Computed values

According to PET-OMat-S+D3(BJ) (machine-learned potential), Hg5S4Te [I-4] has a stiffness matrix element C44 of 20.20 GPa, a Poisson's ratio (Voigt–Reuss–Hill average) of 0.378, a polycrystalline longitudinal sound velocity of 3.006 km s⁻¹, a polycrystalline transverse sound velocity of 1.333 km s⁻¹ and a Debye characteristic temperature from elastic data of 148.2 K.

According to MACE-MPA-0 (machine-learned potential), In4BAs5 [I-4, tetragonal] has a stiffness matrix element C44 of 30.65 GPa, a Poisson's ratio (Voigt–Reuss–Hill average) of 0.320, a Vickers hardness (empirical model) of 3.620 GPa, a polycrystalline longitudinal sound velocity of 4.106 km s⁻¹, a polycrystalline transverse sound velocity of 2.111 km s⁻¹ and a Debye characteristic temperature from elastic data of 237.3 K.